Simulation summary

[TASK] ordered Al0.625Ga0.375N (C222), -1.5% uniaxial strain along [100]: conduction-band effective mass = 0.36 m0
[LMBJ] CuLiMgSSnTe3 (P1) (remark: doubtful): conduction-band effective mass = 0.45 m0